First-principles data

hexagonal lanthanum(III) oxide, hafnium–oxygen defect pair (Hf_La–O_i), charge 0, spin 1/2, about Cs symmetry, nucleus: La with 7 O at 2.28 to 2.78 Å, 5.49 Å from the atom with the most spin by HSE06 (remark: this charge is never the stable one; the isotropic part lacks core polarization) → principal ¹³⁹La hyperfine value (smallest in size) 3.35 MHz, principal ¹³⁹La hyperfine value (middle in size) 3.36 MHz, principal ¹³⁹La hyperfine value (largest in size) 5.11 MHz